compound & system & method & remark & result \\
\hline
N at the bcc W Σ13 (510)[001] symmetric tilt boundary & one solute atom per 0.77 nm² & r2SCAN meta-GGA & only its sign was checked against measurements & change in ideal work of separation per segregant atom, Rice-Wang thermodynamic model, segregant at its most favourable site on either fracture surface (negative if embrittling) -1.29 eV; change in work of separation per unit area (solute at its most stable site on either fracture surface) -0.27 J/m^2 \\
Cu substituting for Sc at the coincidence interface of Al3Sc(111) with Ti(0001) & one solute atom per 0.87 nm², matched at 1:4 surface cells, rotated by 0°, Ti strained by -1.6% and -1.6% & DFT (PBEsol) & the same calculation in r2SCAN missed its lab check; an idealized interface, with no sites tried inside the Ti; the conductor would break within itself first & Rice-Wang strengthening energy per solute atom (positive = strengthening, negative = embrittling), solute remaining on the Al3Sc surface 0.63 eV \\
Sb segregated at the Σ7 (21-30)[0001] symmetric tilt grain boundary in hcp Ru & one solute atom per 0.61 nm² & DFT (PBEsol) & only its sign in r2SCAN was checked against measurements; the host has moments that may be an artifact & change in ideal work of separation per segregant atom, Rice-Wang thermodynamic model, segregant at its most favourable site on either fracture surface (negative if embrittling) -1.99 eV \\
Mn substituting for Ru at the Σ9 (221)[1-10] symmetric tilt grain boundary in CsCl-type RuAl & one solute atom per 0.80 nm² & r2SCAN meta-GGA & not checked against measurements; the fracture surfaces are metastable & change in ideal work of separation per segregant atom, Rice-Wang thermodynamic model, segregant at its most favourable site on either fracture surface (negative if embrittling) -0.89 eV; change in work of separation per unit area (solute at its most stable site on either fracture surface) -0.18 J/m^2; free-surface segregation energy ΔE_seg^FS in RuAl, relative to the solute on a substitutional bulk site, for the most stable site on either fracture surface (negative = segregation favored) -1.23 eV \\